Crystal	Symmetry	Method	Result
calcium silver tin selenide (CaAgSn2Se4)	P2/m	r²SCAN+rVV10	average QTAIM atomic volume of Ag 20.6 Å³; average QTAIM atomic volume of Ca 13.4 Å³; average QTAIM atomic volume of Sn 21.6 Å³; average QTAIM atomic volume of Se 30.3 Å³
SrCaAg2 intermetallic	P4/mmm	r2SCAN	worst-axis ρ0λ 11.5 ×10⁻¹⁶ Ω m²